When a substitutional tellurium impurity at the silicon site (TeSi) in O3SiZn in Ibam (1 in 8) is calculated with r2SCAN (remark: doubtful: it includes the strain energy of another functional's geometry), the substitutional energy is 6.07 eV.

When a substitutional cadmium impurity at the titanium site (CdTi) in Cu3Au-type Pt3Ti (1 in 8) is calculated with LDA (remark: doubtful: it includes the strain energy of another functional's geometry), the substitutional energy is 1.62 eV.

When a substitutional phosphorus impurity at the sulfur site (P_{S}) in S4V5 in I4/m (1 in 12) is calculated with HSE06 (remark: doubtful: it includes the strain energy of another functional's geometry), the substitutional energy is 0.25 eV.

When a substitutional manganese impurity at the tantalum site (MnTa) (site 1 of 4) in ordered Ta1.6Nb0.4C in P-1 (1 in 16) is calculated with r2SCAN, the substitutional energy is 1.62 eV.

When a substitutional chlorine impurity at the phosphorus site (ClP) (6-fold site) in Co5LaP3 in Cmcm (1 in 12) is calculated with r2SCAN+SOC (remark: doubtful: it includes the strain energy of another functional's geometry), the substitutional energy is 3.01 eV.

We ran r2SCAN+rVV10 on a substitutional iodine impurity at the selenium site (ISe) in 2H-Se2Ta in P63/mmc (1 in 16) (remark: doubtful: it includes the strain energy of another functional's geometry) and found that its substitutional energy is -0.11 eV.

We ran r2SCAN on a substitutional germanium impurity at the aluminum site (GeAl) (10-fold site) in Al3FeSi2 in Pbcn (1 in 12) and found that its substitutional energy is 0.83 eV.

We ran PBEsol on Zr substituting for Sc in ScIrCoGa in F-43m (1 in 8) and found that its substitutional energy is 0.21 eV.

When a substitutional germanium impurity at the nitrogen site (GeN) in 3R beta-CCuNS (1 in 13) is calculated with PBEsol, the substitutional energy is 3.68 eV.

When a substitutional silicon impurity at the germanium site (SiGe) in Al2BaGe2 in I4/mmm (1 in 10) is calculated with SOGGA (remark: doubtful: it includes the strain energy of another functional's geometry), the substitutional energy is 0.22 eV.

When a substitutional selenium impurity at the fluorine site (SeF) in FLaS in P-6m2 (1 in 18) is calculated with WC (remark: doubtful: it includes the strain energy of another functional's geometry), the substitutional energy is 6.96 eV.

We ran TPSS on a substitutional selenium impurity at the sulfur site (SeS) in zinc-blende CdS (1 in 16) and found that its substitutional energy is 0.06 eV.

When Mn substituting for Hg in zinc-blende HgSe in F-43m (1 in 16) is calculated with r2SCAN, the substitutional energy is -1.33 eV.

When a substitutional lead impurity at the hafnium site (PbHf) in HfSe in I41md (1 in 18) is calculated with r2SCAN+rVV10 (remark: doubtful: it includes the strain energy of another functional's geometry), the substitutional energy is 3.81 eV.

When a substitutional tantalum impurity at the cobalt site (TaCo) in C15 Co2Ti in Fd-3m (1 in 16) is calculated with r2SCAN+rVV10, the substitutional energy is 0.42 eV.

When Au substituting for Ge (site 4 of 5) in SnGe5SeTe5 in P1 (1 in 10) is calculated with HSE06 (remark: doubtful: this method may have relaxed the cell to another structure than the given one), the substitutional energy is 0.36 eV.